Zn3S2Se [P63mc] by HSE06 → calculated maximum bandgap in the neighbourhood of the Fermi energy 2.772 eV, calculated E_gap (HOMO-LUMO) 2.772 eV